- intergranular diffusion of O in fcc Au along the (321)[-111] symmetric tilt CSL boundary (Σ7): RPBE (remark: the same calculation in r2SCAN missed its lab check) O interstitial migration barrier along [-111] 0.32 eV, O interstitial migration barrier along [1-45] 0.38 eV